We ran LC-ωPBE-D3(BJ)/SMD//B3LYP-D4 with no outer waters on the aqueous conversion of [Mn(C2H8N2)(H2O)4]²⁺ (octahedral, sextet, ligand bound by 2 amine N) to [Mn(C2H8N2)(H2O)3]²⁺ (trigonal bipyramidal, sextet, ligand bound by 2 amine N) (balanced by liquid water; ligand, in any protonation state: ethylenediamine) (remark: not checked against measurements) and found that its standard-state Gibbs free energy change (25 °C) is 10.2 kJ mol⁻¹.

When the aqueous conversion of [TiO(C4H2O4)(H2O)3] (distorted octahedral, singlet, ligand bound by 2 carboxyl O) to [TiO(C4H2O4)(H2O)2] (square pyramidal, singlet, ligand bound by 2 carboxyl O) (balanced by liquid water; ligand, in any protonation state: maleate) is calculated with ωB97M-V/SMD//B3LYP-D4 with no outer waters (remark: not checked against measurements), the standard-state Gibbs free energy change (25 °C) is 8.3 kJ mol⁻¹.

When the aqueous conversion of [Sc(HO2)3(H2O)3] (distorted dodecahedral, singlet, ligand bound by 3 O and 2 OH, protonated at O and coordinated O ×2) to [Sc(HO2)3(H2O)] (pentagonal bipyramidal, singlet, ligand bound by 3 O and 3 OH, protonated at coordinated O ×3) (balanced by liquid water; ligand, in any protonation state: peroxide) is calculated with PBE0-D3(BJ)/SMD//B3LYP-D4 with no outer waters (remark: not checked against measurements), the standard-state Gibbs free energy change (25 °C) is -14.0 kJ mol⁻¹.

We ran PBE0-D3(BJ)/SMD//B3LYP-D4 with no outer waters on [RuOF3(OH)(H2O)](aq) (distorted O_h, singlet) → [RuOF3(OH)](aq) (TBP, singlet) (balancing H2O in the liquid state) (remark: not checked against measurements) and found that its standard-state Gibbs free energy change (25 °C) is -10.1 kJ mol⁻¹.

We ran ωB97M-V/SMD//B3LYP-D4 with no outer waters on the aqueous conversion of [RuOF5]⁻ (octahedral, singlet) to [RuOF5]⁻ (octahedral, triplet) (remark: not checked against measurements; a closed shell was kept, though an open one is lower) and found that its standard-state Gibbs free energy change (25 °C) is 9.8 kJ mol⁻¹.

When the aqueous conversion of [B(O2)(OH)3]²⁻ (tetrahedral, singlet, ligand bound by 1 O) to [BO(O2)(OH)]²⁻ (trigonal planar, singlet, ligand bound by 1 O) (balanced by liquid water; ligand, in any protonation state: peroxide) is calculated with r²SCAN-D4/SMD//B3LYP-D4 with no outer waters (remark: not checked against measurements), the standard-state Gibbs free energy change (25 °C) is -3.0 kJ mol⁻¹.

We ran LC-ωPBE-D3(BJ)/SMD//B3LYP-D4 with no outer waters on the aqueous conversion of [In(C2H3O2)(OH)(H2O)4]⁺ (octahedral, singlet, ligand bound by 1 carboxyl O) to [In(C2H3O2)(OH)(H2O)4]⁺ (pentagonal bipyramidal, singlet, ligand bound by 2 carboxyl O) (ligand, in any protonation state: acetate) (remark: not checked against measurements) and found that its standard-state Gibbs free energy change (25 °C) is 8.3 kJ mol⁻¹.

When the aqueous conversion of [Pb(C3H4N2)(H2O)3]²⁺ (seesaw, singlet, ligand bound by 1 ring N, protonated at ring N) to [Pb(C3H4N2)(H2O)5]²⁺ (pentagonal pyramidal, singlet, ligand bound by 1 ring N, protonated at ring N) (balanced by liquid water; ligand, in any protonation state: imidazole) is calculated with ωB97M-V/SMD//B3LYP-D4 with 12 explicit outer waters and a learned potential's vibrations (remark: not checked against measurements; unsure by about 10 kJ/mol), the standard-state Gibbs free energy change (25 °C) is 28.0 kJ mol⁻¹.

We ran LC-ωPBE-D3(BJ)/SMD//B3LYP-D4 with no outer waters on the aqueous conversion of [Ce(HO2)(H2O)6]²⁺ (distorted square antiprismatic, doublet, ligand bound by 1 O and 1 OH, protonated at coordinated O) to [Ce(HO2)(H2O)5]²⁺ (capped trigonal prismatic, doublet, ligand bound by 1 O and 1 OH, protonated at coordinated O) (balanced by liquid water; ligand, in any protonation state: peroxide) (remark: not checked against measurements) and found that its standard-state Gibbs free energy change (25 °C) is 2.9 kJ mol⁻¹.

When the aqueous conversion of [WO2Cl(OH)2(H2O)]⁻ (distorted octahedral, singlet) to [WO2Cl(OH)2]⁻ (square pyramidal, singlet) (balanced by liquid water) is calculated with ωB97M-V/SMD//B3LYP-D4 with no outer waters (remark: not checked against measurements), the standard-state Gibbs free energy change (25 °C) is 1.9 kJ mol⁻¹.

When the aqueous conversion of [Ge(H2SiO4)(OH)4]²⁻ (trigonal bipyramidal, singlet, ligand bound by 1 O, protonated at O ×2) to [Ge(H3SiO4)(OH)5]²⁻ (octahedral, singlet, ligand bound by 1 O, protonated at O ×3) (balanced by liquid water; ligand, in any protonation state: silicate) is calculated with ωB97M-V/SMD//B3LYP-D4 with 12 explicit outer waters and a learned potential's vibrations (remark: not checked against measurements; unsure by about 10 kJ/mol), the standard-state Gibbs free energy change (25 °C) is 0.0 kJ mol⁻¹.

When the aqueous conversion of [LaF(OH)(H2O)6]⁺ (distorted dodecahedral, singlet) to [LaF(OH)(H2O)4]⁺ (octahedral, singlet) (balancing H2O in the liquid state) is calculated with r²SCAN-D4/SMD//B3LYP-D4 with no outer waters (remark: not checked against measurements), the standard-state Gibbs free energy change (25 °C) is -2.1 kJ mol⁻¹.

When the aqueous conversion of [Zr(C2H4NO2)(OH)3(H2O)] (distorted octahedral, singlet, ligand bound by 1 O on N and 1 carbonyl O, protonated at amide N) to [Zr(C2H4NO2)(OH)3] (trigonal bipyramidal, singlet, ligand bound by 1 O on N and 1 carbonyl O, protonated at amide N) (balanced by liquid water; ligand, in any protonation state: acetohydroxamate) is calculated with r²SCAN-D4/SMD//B3LYP-D4 with no outer waters (remark: not checked against measurements), the standard-state Gibbs free energy change (25 °C) is 15.6 kJ mol⁻¹.

When the aqueous conversion of [Ba(NH3)(H2O)8]²⁺ (capped square antiprismatic, singlet) to [Ba(NH3)(H2O)7]²⁺ (square antiprismatic, singlet) (balancing H2O in the liquid state) is calculated with r²SCAN-D4/SMD//B3LYP-D4 with no outer waters (remark: not checked against measurements), the standard-state Gibbs free energy change (25 °C) is -8.4 kJ mol⁻¹.

We ran PBE0-D3(BJ)/SMD//B3LYP-D4 with no outer waters on the aqueous conversion of [Sn(C6H4O2)(H2O)2] (distorted seesaw, singlet, ligand bound by 2 phenolic O) to [Sn(C6H4O2)(H2O)] (trigonal pyramidal, singlet, ligand bound by 2 phenolic O) (balanced by liquid water; ligand, in any protonation state: catecholate) (remark: not checked against measurements) and found that its standard-state Gibbs free energy change (25 °C) is -6.8 kJ mol⁻¹.

We ran LC-ωPBE-D3(BJ)/SMD//B3LYP-D4 with no outer waters on the aqueous conversion of [NiF2(H2O)4] (octahedral, triplet) to [NiF2(H2O)3] (square pyramidal, triplet) (balanced by liquid water) (remark: not checked against measurements) and found that its standard-state Gibbs free energy change (25 °C) is 8.2 kJ mol⁻¹.